## Mg3WN4 in Pmn21
r2SCAN results
energy offset between the first and second valence bands: 0.00 eV

## Ba3SrCl4F4 in P4mm
r2SCAN results
energy offset between the first and second valence bands: 0.00 eV

## Ba5Re3O15Br in P63cm
r2SCAN results
energy offset between the first and second valence bands: 0.00 eV

## RaLuSi4N7 in P63mc
r2SCAN results
energy offset between the first and second valence bands: 0.28 eV

## K4IBr2Cl in Imma
r²SCAN+rVV10 results
energy offset between the first and second valence bands: 0.09 eV

## Pb2ScInBr8 in P2/m
r²SCAN+rVV10 results
energy offset between the first and second valence bands: 1.25 eV

## AcZnGeH in P3m1
r2SCAN results
energy offset between the first and second valence bands: 0.00 eV

## Ba3Ce2ZrAs6 in C2/m
r²SCAN+rVV10 results
energy offset between the first and second valence bands: 0.00 eV

## BiSb3Te6 in R-3m
r²SCAN+rVV10 results
energy offset between the first and second valence bands: 0.96 eV

## LuHSe in P-6m2
r2SCAN results
energy offset between the first and second valence bands: 1.16 eV

## CsRbBrCl in F-43m
r²SCAN+rVV10 results
energy offset between the first and second valence bands: 0.00 eV

## BaSrZnN2 in I4mm
r2SCAN results
energy offset between the first and second valence bands: 0.00 eV

## Pr2TeS2 in P-3m1
r²SCAN+rVV10 results
energy offset between the first and second valence bands: 0.25 eV

## Y2O2Se in P63/mmc
r2SCAN results
energy offset between the first and second valence bands: 0.00 eV

## KNaMgTe2 in I-4m2
r²SCAN+rVV10 results
energy offset between the first and second valence bands: 0.23 eV

## Pb2TmSbO6 in C2/c
r2SCAN results
energy offset between the first and second valence bands: 0.08 eV

## Cs2ZnF4 in I4/mmm
r2SCAN results
energy offset between the first and second valence bands: 0.07 eV

## W7MoSe16 in P-6m2
r²SCAN+rVV10 results
energy offset between the first and second valence bands: 0.40 eV

## RbAgO in I4/mmm
r2SCAN results
energy offset between the first and second valence bands: 0.27 eV

## Mg2Zn3SeS4 in I-4m2
r2SCAN results
energy offset between the first and second valence bands: 0.00 eV

## barium metaniobate in Pbam
r2SCAN results
energy offset between the first and second valence bands: 0.00 eV

## caesium magnesium bromide in P63/mmc
r²SCAN+rVV10 results
energy offset between the first and second valence bands: 0.14 eV

## SrZnSbI in R-3m
r²SCAN+rVV10 results
energy offset between the first and second valence bands: 0.00 eV

## Mg3TcH7 in P63/mmc
r2SCAN results
energy offset between the first and second valence bands: 0.00 eV